DFT results

r2SCAN+rVV10 gives the 180° domain wall on (100) in polar orthorhombic (Pca21) ZrO2 (with the tetragonal pattern kept and the polar layers in register, strained across the polar axis by 0% along a and +3% along b) (remark: not checked against measurements) a domain wall energy per unit area of 160.9 mJ/m², a coherent domain-wall motion barrier per step, with O kept in its cation tetrahedron of 75.6 mJ/m², a critical electric field for barrier-free sideways motion of the whole domain boundary at 0 K, with no O leaving its cation tetrahedron of 8.5 MV/cm, a change in polarization across the wall, with oxygen staying in its cation tetrahedron of 97.5 μC/cm² and a dilation across the domain wall of 4 pm.
GGA-PBEsol gives the (010) 180° DW in polar Pca21-phase HfO2 (with the tetragonal pattern kept and the polar layers in register, strained across the polar axis by -3% along a and 0% along b) (remark: not checked against measurements) a domain wall energy per unit area of 411 mJ/m², a coherent domain-wall motion barrier per step, with O kept in its cation tetrahedron of 44.0 mJ/m² and a change in polarization across the wall, with oxygen staying in its cation tetrahedron of 117.0 μC/cm².
r²SCAN predicts that the 180° polarization domain wall on (31-40) in wurtzite-structure GaN (an IDB* with a kink every 3½ cells, whose step moves those kinks, at +5% biaxial strain across the polar axis) (remark: not checked against measurements) has a domain wall energy per unit area of 263.2 mJ/m², an energy barrier for domain-wall motion by one step, per unit area of 109.6 mJ/m² and a polarization change from one side of the DW to the other of 234.5 μC/cm².
r²SCAN predicts that the 180° domain wall on (110) in polar orthorhombic (Pca21) Hf0.5Zr0.5O2 (with the tetragonal pattern reversed and the polar layers in register, cations ordered in planes that alternate along a) (remark: not checked against measurements) has a domain wall energy per unit area of 161.1 mJ/m², an activation energy for concerted one-step motion of the full wall with oxygen crossing the cation plane of 65.6 mJ/m² and a change in polarisation across the wall, with O crossing the cation plane of 137.1 μC/cm².